Calculated properties

gaseous SiCpH2, name: (cyclopentadienyl)dihydridosilicon / ωB97M-V//ωB97X-D3(BJ) / energy of the relaxed anion relative to the anion at the neutral geometry -0.67 eV